At the r²SCAN+rVV10//rev-vdW-DF2 level, the reaction Ru(cymene)(chd)(g) + 16 NH3(g) → Ru(s) + 16 HCN(g) + 27 H2(g) (chd: 1,3-cyclohexadiene, cymene: p-cymene) (remark: this method missed its lab check, putting depositions too far uphill) shows an electronic reaction energy of 39.50 eV, a reaction free energy with each gas at 1 bar (200 °C) of 16.42 eV, a reaction free energy with each gas at 1 bar (300 °C) of 12.92 eV and a reaction free energy with each gas at 1 bar (400 °C) of 9.35 eV.
According to rev-vdW-DF2, the reaction 6 MoOCl3(g) → Mo(s) + 4 MoOCl4(g) + MoO2Cl2(g) (remark: this method missed its lab check, putting depositions too far uphill) has an electronic reaction energy of -1.16 eV, a reaction free energy with each gas at 1 bar (200 °C) of 0.78 eV, a reaction free energy with each gas at 1 bar (300 °C) of 1.17 eV and a reaction free energy with each gas at 1 bar (400 °C) of 1.56 eV.